Computed values

reaction HI* → H* + I* on Ir(111) precovered with 3.1 acac per nm², 1.61 nm² cell, acac: acetylacetonate; optB88-vdW//rev-vdW-DF2 (remark: the same calculation in rev-vdW-DF2 missed its lab check on clean surfaces' barriers; the layer has a lower arrangement that the search missed; the barrier may be far too high, as the path may not begin at the reactant's lowest pose; the layer rearranges into a higher form than its reference, and a lower one may exist; the search may have missed a lower arrangement of the layer; the saddle is mainly another motion than the bond's breaking); activation barrier relative to the adsorbed reactant: 0.71 eV; TS energy vs. gas-phase reactant: 0.39 eV
β-Si₃N₄(0001) terminated with 6.0 NH₂ and 6.0 NH groups per nm², reaction Ga-N-H* + TaCl5 → Ga-N-TaCl4* + HCl (next cycle's ligand exchange; following N-H* + GaMe3 → N-GaMe2* + CH4 and then N-GaMe2* + NH3 → N-GaMe(NH2)* + CH4 and then N-GaMe(NH2)* + NH3 → N-Ga(NH2)2* + CH4; the grafted Ga is bonded to one N and one NH2 of the surface), calculated in a cell of 1.50 square nanometers; r2SCAN+rVV10 (remark: this method missed its lab check on barriers); reaction barrier measured from an intermediate: 0.72 eV; energy of the activated complex with the isolated reactants taken as zero: -1.60 eV; E_b,rev from an intermediate state: 0.49 eV; overall energy barrier including desorption (largest rise from any state to a subsequent one): 1.11 eV
otherwise clean (110)-oriented GaAs surface, reaction H* + H* → H2(g) (recombinative desorption) at two bonded surface atoms (Al-H and As-H), cell cross-section 1.35 nm² parallel to the surface; ωB97M-V//r2SCAN+rVV10 (remark: r2SCAN+rVV10 missed its lab check on barriers; a higher saddle may lie on the way); forward reaction barrier, E_a,fwd: 1.51 eV; reverse activation energy from the adsorbed products: 1.29 eV
reaction Ru(CH2CHCH2)2(cod)* → Ru(CH2CHCH2)(CH2CCH2)(cod)* + H* on Ru(0001) precovered with 7.5 O per nm², 1.59 nm² cell, cod: 1,5-cyclooctadiene; rev-vdW-DF2 (remark: this method missed its lab check on clean surfaces' barriers); activation barrier relative to the adsorbed reactant: 0.97 eV
amorphous InGaO_x (In/Ga = 1/5), O atom (bonded to 1 In and 2 Ga; 3.15 Å from the defect) at an O vacancy holding one H (charge +1; as H on metal; the missing O was bonded to 3 Ga; nearest metals Ga at 1.8 Å, Ga at 1.9 Å, Ga at 2.2 Å, Ga at 3.6 Å and Ga at 3.8 Å); r²SCAN (remark: such values missed their lab check; a learned potential made the glass); ¹⁷O C_Q: 5.43 MHz; quadrupole asymmetry parameter η: 0.59
hydroxylated m-HfO₂(-111) with 2.3 terminal OH, 2.3 bridging OH and 2.3 H₂O per nm², C atom (in C4F5; bonded to 2 C and F; C-C 1.33 to 1.43 Å, C-F 1.36 Å) of reacted hexafluorobutadiene (split into F (on Hf) and C4F5 (on O)), areal coverage of 0.76 per square nanometer; HSE06 ΔSCF on r2SCAN+rVV10 geometries (remark: not checked against measurements; other products may be lower); core-level shift of C 1s relative to C bonded to 2 C and F in gaseous C₄F₆: -1.95 eV
In dangling-bond defect (2 As + 2 O backbonds) at the Al₂O₃/InAs(001) interface with In termination, 1.0 Å into the InAs from interface 1, the upper cation-terminated (001) face of InAs against Al2O3, total charge 0, reaction: In• + HF → In-F + H; r2SCAN+rVV10 + transition-state theory with a kT/h prefactor (remark: one path at one site in one model; the released atom ends up bonded, not free; an end point may not be fully relaxed; may include a change elsewhere in the stack; a carrier stays in the bands, so the reacting atoms have another charge; not checked against measurements); common logarithm of the zero-point-corrected back-reaction rate in s⁻¹ at 125 °C: 9.7; common logarithm of the zero-point-corrected back-reaction rate in s⁻¹ at 400 °C: 11.2
an O vacancy near the interface of amorphous Al2O3 on monolayer WSe2, 1.7 Å into the amorphous Al2O3 from interface 1; HSE06+D3(BJ) (remark: one site in one model; one charge is only metastable; this method missed its lab check); thermodynamic charge transition level ε(+1/0) relative to the valence band maximum of monolayer WSe₂: -0.08 eV
pristine Al(111), C atom (bonded to H, O and 2 C) of intact adsorbed AlMe2(OiPr), areal coverage of 0.91 per square nanometer; RPBE ΔSCF on r2SCAN+rVV10 geometries (remark: its lab check passed, but had no case like this); C 1s binding energy (referenced to the Fermi level, calibrated to one measured line): 286.66 eV
pristine W(110), N atom (bonded to 2 C and Zr) of intact adsorbed ZrCp(NMe2)3, areal coverage of 0.88 per square nanometer; r2SCAN ΔSCF on r2SCAN+rVV10 geometries (remark: not checked against measurements; partly dissociated, with a bond stretched by over 18%); initial-state part of the N 1s shift (relative to N bonded to 2 C and Zr in gaseous ZrCp(NMe2)3, a mean over 3 such atoms, after adding the adsorbate-free surface's work function): 1.77 eV
outward diffusion of O at the Co/Si-terminated CoSi2(110) surface, 1.2 O atoms/nm², from its most stable site up to 2.15 Å deep to that on the surface; BEEF-vdW on rescaled rev-vdW-DF2 geometries (remark: not checked against measurements; a lower route may have been missed); overall energy barrier without zero-point correction: 0.70 eV
monoclinic ZrO₂(-111) hydroxylated to 4.5 bridged OH groups/nm², Cl atom (bonded to Zr of the surface; accepting 2 H bonds from O) of reacted SOCl2 (split into OS (on O and Zr), HCl (with H from the slab, on Zr) and Cl (on Zr)), areal coverage of 0.75 per square nanometer; r2SCAN ΔSCF on r2SCAN+rVV10 geometries (remark: not checked against measurements; other products may be lower); chemical shift ΔE_b of the chlorine 2p3/2 binding energy relative to chlorine bonded to sulfur in SOCl₂ vapour: -4.26 eV; initial-state contribution to the Cl 2p3/2 core-level shift relative to Cl bonded to S in gas-phase SOCl₂: -3.07 eV; final-state term of ΔBE(Cl 2p3/2) vs. gas-phase SOCl₂ (reference Cl bonded to S): -1.19 eV
amorphous oxide with a metal composition of In:Ga:Zn = 5:1:3, In atom (bonded to 5 O and 1 H; to 6 O without the defect; 2.19 Å from the defect) at an O vacancy holding one H (charge +1; as H on metal; the missing O was bonded to 4 In; nearest metals In at 2.0 Å, In at 2.0 Å, In at 2.3 Å, In at 3.6 Å and In at 3.6 Å); r²SCAN (remark: such values missed their lab check, which had only other elements; a learned potential made the glass); ¹¹⁵In NMR quadrupolar coupling parameter C_Q: 338 MHz; quadrupole asymmetry parameter η: 0.67
α-Al2O3 (R-3c), Ta on Al's site, charge -3, spin 1/2, about C1 symmetry, nucleus: Al with 6 O at 1.72 to 2.02 Å, 3.5 Å from the atom with the most spin; r2SCAN on HSE06 geometries (remark: this charge is never the stable one; the isotropic part lacks core polarization); ²⁷Al Fermi contact coupling A_iso: 13.8 MHz; ²⁷Al dipolar hyperfine coupling b (A_∥ = a_iso + 2b): 0.97 MHz
protolytic elimination of CH₄ from Ga(CH₃)₃ + HBr to form Ga(CH₃)₂Br in the gas phase; ωB97M-V//ωB97X-D3(BJ) (remark: this method missed its lab check on activation energies); enthalpy of activation at 298 K (singlet pathway, from separated reactants): 14.5 kJ/mol
amorphous oxide with a metal composition of In:Ga:Zn = 1:1:4, O atom (bonded to 1 In and 2 Zn; 2.95 Å from the defect) at interstitial H (charge -1; as a hydroxyl; nearest metals Zn at 2.5 Å, In at 2.6 Å, Zn at 2.9 Å, In at 2.9 Å and Zn at 3.4 Å); HSE06 on r2SCAN geometries (remark: such values missed their lab check; a learned potential made the glass; metals trap two of the electrons, and in HSE06 such forms are almost never as stable as charge +1; includes a lasting rearrangement of the glass); ¹⁷O C_Q: 5.22 MHz
N_O + H near the interface of amorphous Al₂O₃ on amorphous InGa₃Zn₂O₈, in the amorphous InGa₃Zn₂O₈, 0.2 Å away from interface 1; HSE (remark: one site in one model; the passivant doesn't stay bonded at the defect); net spin magnetic moment in charge state +5: 1 Bohr magnetons; Hirshfeld spin population of the most spin-polarized atom, N, charge state +5: 0.46 Bohr magnetons
amorphous oxide with a metal composition of In:Ga:Zn = 1:4:1, O atom (bonded to 1 In and 3 Ga; to 1 In and 2 Ga without the defect; 3.44 Å from the defect) at an O vacancy (charge 0; the missing O was bonded to 2 Ga; nearest metals Ga at 1.7 Å, Ga at 1.7 Å, Zn at 2.7 Å, Ga at 2.9 Å and Zn at 3.1 Å); r²SCAN (remark: such values missed their lab check; a learned potential made the glass); ¹⁷O C_Q: 2.27 MHz; quadrupole asymmetry parameter η: 0.81
wurtzite AlN (P63mc), Tc on Al's site, charge -1, spin 5/2, about C3v symmetry, nucleus: Al with 4 N at 1.84 to 1.90 Å, 3.15 Å from the atom with the most spin, mean of 3 alike; PBEsol on HSE06 geometries (remark: the isotropic part lacks core polarization); ²⁷Al Fermi contact coupling A_iso: 4.88 MHz; ²⁷Al dipolar hyperfine coupling b (A_∥ = a_iso + 2b): 0.56 MHz
amorphous InZnO_x (In/Zn = 1/5), O atom (bonded to 1 In and 3 Zn at 1.91 to 2.23 Å), defect-free, melt-quenched sample 4; r2SCAN with semicore states (remark: such values missed their lab check; a learned potential made the glass); ¹⁷O C_Q: 2.57 MHz
Sc_Si in CsCl-type RuSi(110) (Ru/Si termination, site depth 4.2 Å); rev-vdW-DF2; Sc height above the topmost atoms of the clean surface: -4.18 Å; off-center displacement of Sc: 0.03 Å; shortest d(Sc–Ru): 2.59 Å; shortest d(Sc–Si): 2.91 Å; Bader net atomic charge Q(Sc): 1.34 e; maximum host-atom displacement Δr_max: 0.14 Å
CH₃CH* → CH₃C* + H* step on Al-terminated D0₂₃-ZrAl₃(110); RPBE//rev-vdW-DF2; activation barrier relative to the adsorbed reactant: 1.33 eV
tetragonal TiAl₃ (I4/mmm, no. 139), one Br atom captured by the Ti monovacancy, 3 Ti and 9 Al neighbouring Br, after migration of one Al from its own sublattice to that of Ti, energy to create the vacancy included, Br supplied by HBr liberating H₂, Ti removed to a pure Ti reservoir; r2SCAN+rVV10 on rescaled r2SCAN geometries (remark: not checked against measurements); E_sol (no ZPE): 4.17 eV; impurity solution energy after r2SCAN zero-point correction: 4.17 eV
cubic Ge (Fd-3m, no. 227), Li_i at the core of the undissociated screw dislocation, Burgers vector 1/2⟨110⟩, line along ⟨110⟩, core structure: glide set, reconstructed with a double period, one defect per 16.1 Å of line; r²SCAN (remark: this method missed its lab check in Si; the clean core has a lower form, which was corrected for; the clean dislocation would itself be charged); binding energy to the dislocation in charge state +1 (positive = attractive): 0.43 eV
hydroxyl-terminated hexagonal La₂O₃(0001) with a surface OH density of 10.0 nm⁻², surface O atom (bonded to 2 H and 2 La; donating 2 H bonds to O; 0.2 Å above the adsorbate-free surface's top heavy atom) beside reacted SiH2I2 (split into H2ISi (on O) and I (on La)), areal coverage of 0.83 per square nanometer; PBEsol ΔSCF on r2SCAN+rVV10 geometries (remark: its lab check passed, but had no case like this; one of several forms of this termination; the surface is metastable, as it has a lower form; the substrate's O line converged slowly; other products may be lower; a little less sure, as it converged slowly); O 1s binding energy shift relative to the substrate peak: 3.70 eV
MgO (Fm-3m), Sc on Mg's site next to Ti on Mg's site, charge +1, spin 1, about C2v symmetry, nucleus: O with 1 Sc at 2.13 Å and 5 Mg at 2.13 Å, 4.65 Å from the atom with the most spin, mean of 2 alike; r2SCAN on HSE06 geometries; eQV_zz/h at the ¹⁷O nucleus: -0.22 MHz; spin density integrated over the atom's Voronoi cell: 0.007 electrons
reaction AlH3(N(CH3)3)* → AlH2(N(CH3)3)* + H* on Al/Co-terminated CoAl(110) precovered with 3.3 CH2CHCH2 per nm², 0.91 nm² of surface per periodic cell; r2SCAN+rVV10//rev-vdW-DF2 (remark: the same calculation in rev-vdW-DF2 missed its lab check on clean surfaces' barriers; the slab's lower magnetic state isn't used); activation barrier relative to the adsorbed reactant: 0.28 eV; TS energy vs. gas-phase reactant: -3.04 eV; coverage-induced shift of the transition-state energy from its clean-surface value, both relative to the gas phase: 0.83 eV
Ga substituting for Al near the interface of Al₂O₃ on GaN(0001), 1.7 Å into the amorphous Al2O3 from interface 1, the Ga face, (0001), of GaN against Al2O3, at a site bonded to 5 O, Fermi level at the VBM of GaN, against α-Ga and fcc Al; HISS (remark: one site in one model; includes a wider rearrangement of the stack; a hybrid's energy for a metal is a doubtful reference; not checked against measurements); formation energy, charge state 0: 2.61 eV
O vacancy near the interface of SiO₂ on Si-strained Si₀.₅Ge₀.₅(001), 2.0 Å into the amorphous SiO2 from interface 1, total charge 0, reaction: Si-Si + HF → Si-F + H-Si; r2SCAN + transition-state theory with a kT/h prefactor (remark: one path at one site in one model; an end point may not be fully relaxed; more than one step, with one saddle converged; not checked against measurements); log10 of the forward rate constant (s⁻¹) from the ZPE-corrected barrier at 125 °C: 1.5; log10 of the forward rate constant (s⁻¹) from the ZPE-corrected barrier at 400 °C: 6.4
bare α-quartz SiO2(0001), closed by siloxane bridges, reaction GaMe3 → GaMe2* + Me* (dissociative adsorption), 1.44 nm² cell; RPBE//r2SCAN+rVV10 (remark: not checked against measurements; another bond may react more easily; may be largely strain); product energy relative to the isolated reactants: 3.68 eV
ferroelectric LiTaO₃, Ag on the Li site; r²SCAN (remark: the spin is unsure); number of unpaired electrons per defect of charge +4: 0.0; number of unpaired electrons per defect of charge +3: 1; number of unpaired electrons per defect of charge +2: 2; number of unpaired electrons per defect of charge +1: 1; number of unpaired electrons per defect of charge 0: 0.0; local magnetic moment on the Ag atom in charge state +3, within its PAW sphere: 0.30 Bohr magnetons
the reaction Al(C2H5)2Cl* → Al(C2H5)2* + Cl* on η2-CuAl(001); non-spin-polarized r2SCAN+rVV10//rev-vdW-DF2 in VASP (remark: the same calculation in rev-vdW-DF2 missed its lab check; these minima needn't be the lowest); E_TS − E_min, with min the local minimum just before the transition state: 0.738 eV; reverse activation barrier from the local minimum immediately after the transition state: 0.161 eV